BaHg₂Pb₂ (I4/mmm, tetragonal), element: Ba by r2SCAN, harmonic -> one-dimensional root-mean-square displacement of barium at 298 K from r2SCAN 0.151 Å